compound  symmetry  method  conduction-band effective mass [mₑ]
Hf3TiO8  Cmmm  r²SCAN  1.51
HfTi2SiO8  Immm  r²SCAN  1.24